First-principles data

Formula, Space group, Case, Method, Remark, Result
m-HfO2, -, complex formed by magnesium on the hafnium site and yttrium on the hafnium site, PBE0, the host may rearrange around Mg_Hf(+1), binding energy (positive if they attract) (Mg_Hf(+1) + Y_Hf(-1) → Mg_Hf–Y_Hf(0)) 0.68 eV
olivine-type Mg2GeS4, -, interstitial sulfur, HSE06 hybrid DFT, -, transition level above valence band (+2/0) 0.76 eV; transition level below conduction band (+2/0) 2.73 eV; transition level above valence band (0/-2) 3.15 eV; transition level below conduction band (0/-2) 0.35 eV
V4Ba12O19, "C2/m, No. 12", "(110) surface, top layer Ba4O, then 2 O", r2SCAN meta-GGA, -, work function 2.38 eV
SnxNb1−xSe2 (x = 0.952), "P-3m1, No. 164", random-alloy phase, r²SCAN+rVV10, -, formation energy -0.46 eV per atom
Al3Zr5C, "P63/mcm, No. 193", "(0001) surface, top layer C (out of Zr2C), then Zr3Al3 and, on the other side, top layer 2 Zr (out of Zr2C), then Zr3Al3", r2SCAN meta-GGA, -, mean surface energy 1.89 J/m²; mean tensile surface stress averaged over directions 0.3 N/m
Mg3N2, Ia-3, V on Mg's site, HSE06 hybrid DFT, further charges may be stable, transition level above valence band (+3/+2) 1.04 eV; transition level below conduction band (+3/+2) 1.72 eV; transition level above valence band (+2/+1) 1.62 eV; transition level below conduction band (+2/+1) 1.13 eV
calcium titanate-type Al2MgO4, -, "fluorine on the oxygen site, site 4c at 0 0.45 0.25", r²SCAN with HSE06 band edges, further charges may be stable, unpaired electrons (charge +1) 0.00; unpaired electrons (charge 0) 1
ZrBaSiO5, "C2/c, No. 15", "(130) surface, top layer 2 O, then O", r2SCAN meta-GGA, -, filled surface states above valence top 1.10 eV; tensile surface stress averaged over directions 1.4 N/m
Bi3Pr4, "I-43d, No. 220", "(110) surface, top layer a half layer of Bi, then Pr", r²SCAN+rVV10, -, mean surface energy 1.00 J/m²; mean tensile surface stress averaged over directions 0.4 N/m
Sc2GeTe4, "C2/m, No. 12", zirconium on the scandium site, r²SCAN+rVV10 with HSE06 band edges, -, unpaired electrons (charge +1) 0.00; unpaired electrons (charge 0) 1
InCd2AgSe4, "I-42m, No. 121", "fluorine on the selenium site, in the growth that favours it most", r²SCAN+rVV10 with HSE06 band edges, further charges may be stable, formation energy with Fermi level in mid gap 1.25 eV
HfAg2F6, "P-62m, No. 189", "interstitial silver, in the growth that favours it most", r²SCAN with HSE06 band edges, -, formation energy with Fermi level in mid gap 2.08 eV
NbBaSbO6, "P-31c, No. 163", "missing oxygen atom, in the growth that favours it most", r²SCAN with HSE06 band edges, further charges may be stable, formation energy with Fermi level in mid gap 0.36 eV
CaGeP2O8, "C2/c, No. 15", "(311) surface, top layer O, then a half layer of O and O", r2SCAN meta-GGA, -, outer atoms move out from slab middle (O) 0.00 Å
Cs3NaPt2(CN)8·3H2O, "C2/c, No. 15", "(010) surface, top layer Cs (out of CsH2), then Pt2C8N6, 2 N, 2 H (out of CsH2) and 4 H, from the bulk band edges", HSE06 hybrid DFT, -, electron affinity 3.27 eV
LuCu2O4, I41/a, "(110) surface, ending in O over 2 Cu, from the bulk band edges", HSE06 hybrid DFT, -, ionization potential 6.95 eV
MgCaGe, "Pnma, No. 62", lithium on the calcium site, r²SCAN with HSE06 band edges, -, transition level above valence band (0/-1) 0.01 eV; transition level below conduction band (0/-1) 0.28 eV
Pd2CaP2, "I4/mmm, No. 139", dilute solid solution of copper, r2SCAN meta-GGA, it replaces Pd; with a chemical potential of -0.71 eV for the replaced atom, heat of solution from its element -0.09 eV
HfI4, "C2/c, No. 15", tantalum on the hafnium site, r²SCAN+rVV10 with HSE06 band edges, -, unpaired electrons (charge +1) 0.00; unpaired electrons (charge 0) 1; unpaired electrons (charge -1) 2
α-BeO, -, "beryllium vacancy (V(Be)) diffusion, ion charge: 2, path: the easiest", HSE06 on a learned potential's paths, -, migration barrier 1.38 eV
NiDyP, "P63/mmc, No. 194", "(10-10) surface, top layer 0.5 Dy (out of 2 Dy), then Ni (out of NiP), P (out of NiP), 1.5 Dy (out of 2 Dy) and NiP", r2SCAN meta-GGA, -, tensile surface stress averaged over directions -0.6 N/m
Pt2CaGe2, "P4/nmm, No. 129", "(101) surface, top layer a half layer of Ca, then PtGe", r2SCAN meta-GGA, -, work function 3.29 eV
C11b MoGe2, -, "(110) surface, top layer MoGe2, then MoGe2", r2SCAN meta-GGA, -, work function 4.19 eV
Hf3Lu4O12, "P-1, No. 2", "neutral missing oxygen atom, site 2i at 0.17 0.43 0.57, O-rich", r2SCAN meta-GGA, -, formation energy 6.79 eV